Computed values

model SiOCH: methylated a-SiO2, 2.8 Si-CH3 nm⁻², 1.4 OH nm⁻², reaction O-H* + BuCN → O-(BuCN·H)* (BuCN = pentanenitrile), 10 Pa gas pressure, 1.45 nm² cell by transition-state theory on optB88-vdW//r2SCAN+rVV10 (remark: r2SCAN+rVV10 missed its lab check on sticking probabilities; one patch of a glass that a learned potential made; the product can fall back, so it assumes a further step that takes 1 s; the slab may have a lower form) → log10 of the site-normalized net reaction rate in s⁻¹ at 150 °C, with competing channels neglected -12.3, log10 of the site-normalized net reaction rate in s⁻¹ at 250 °C, with competing channels neglected -10.1, log10 of the site-normalized net reaction rate in s⁻¹ at 350 °C, with competing channels neglected -9.3, log10 of the site-normalized net reaction rate in s⁻¹ at 450 °C, with competing channels neglected -10.0
N dopant at the O site of amorphous In-Ga-O with cation ratio In:Ga = 1:2, charge +1, as N bonded to an O, with O bonded to Ga at 1.95 Å, In at 2.09 Å, and N bonded to Ga at 1.88 Å, Ga at 1.88 Å, In at 2.48 Å by r2SCAN (remark: a learned potential made the glass) → interatomic distance of the O–N bond 1.514 Å, highest harmonic frequency from a partial Hessian of the defect atoms only 845 1/cm, Bader effective charge of that O -0.89 e, Bader effective charge of that N -0.97 e
amorphous indium gallium zinc oxide with an atomic ratio of In:Ga:Zn = 4:2:3, O atom (bonded to 1 In and 2 Zn; 3.81 Å from the defect) at an O vacancy holding one H (charge +1; as H on metal; the missing O was bonded to 2 In and 2 Zn; nearest metals Zn at 1.8 Å, Zn at 1.9 Å, In at 2.0 Å, In at 2.6 Å and In at 3.7 Å) by r2SCAN (remark: such values missed their lab check; a learned potential made the glass) → ¹⁷O NMR quadrupolar coupling parameter C_Q 4.80 MHz, asymmetry η_Q of the quadrupole coupling tensor 0.59
zinc-blende GaP, point defect Ga_i, lowest-energy configuration for each charge state by HSE06 (remark: not checked against measurements) → change in defect formation energy at -1.5% volumetric strain under hydrostatic deformation, charge state +1, Fermi level at the VBM 160 meV, change in defect formation energy at +1.5% volumetric strain under hydrostatic deformation, charge state +1, Fermi level at the VBM -155 meV, E_form(ε_biax = -2%) − E_form(ε_biax = 0), (001) plane, q = +1, E_F = E_V 323 meV, E_form(ε_biax = +2%) − E_form(ε_biax = 0), (001) plane, q = +1, E_F = E_V -98 meV, strain-induced shift in formation energy for charge state q = +1 with E_F at the valence band maximum, uniaxial stress along [110], ε = -1% 117 meV, strain-induced shift in formation energy for charge state q = +1 with E_F at the valence band maximum, uniaxial stress along [110], ε = +1% -26 meV
amorphous indium gallium zinc oxide with an atomic ratio of In:Ga:Zn = 2:1:2, In atom (with a share of the trapped electrons; neighbours O at 2.10, 2.14 and 2.14 Å; nearest metal Zn at 2.54 Å; 4.03 Å from the defect) at interstitial H (charge -1; as a hydroxyl; nearest metals Zn at 2.4 Å, In at 2.5 Å, Zn at 2.7 Å, Zn at 2.7 Å and In at 2.9 Å) by r2SCAN ΔSCF (remark: not checked against measurements; a learned potential made the glass; metals trap two of the electrons, and in HSE06 such forms are almost never as stable as charge +1; includes a lasting rearrangement of the glass; without the cell's charged background, about 0.2 eV higher per unit of positive charge) → ΔE_B(In 3d) with respect to the pristine-film In average -0.52 eV
beta-Si3N4 in P63/m, point defect Ag_Si by r2SCAN with HSE06 band edges (remark: less sure for a partly filled d or f shell; the host's gap may be too narrow) → (0/+) donor level above the valence band 0.43 eV, (0/+) donor level below the conduction band 5.34 eV, (−/0) acceptor level above the valence band 1.31 eV, (−/0) acceptor level below the conduction band 4.46 eV, (2−/−) double acceptor level above the valence band 2.24 eV, (2−/−) double acceptor level below the conduction band 3.53 eV
aqueous oxidation of the Si-H bond of Si(OSiH3)3-H (a cluster model of silicon's native oxide) by HOCl, multistep oxidation in 1 M etchant with 3 extra explicit solvent waters by LC-ωPBE-D3(BJ)/SMD//B3LYP-D4 (remark: this method missed its lab check; in ωB97M-V/SMD it lies below a neighboring minimum, so is no barrier from that side) → G(TS1) − G(separated reactants) for Si–O bond formation with H transfer at 25 °C 65.6 kJ/mol
removal of one neutral iodine atom from gaseous SnOI⁻ to leave SnO⁻ by ωB97M-V//ωB97X-D3(BJ) (remark: not checked against measurements) → dissociation energy (T = 0 K) 3.40 eV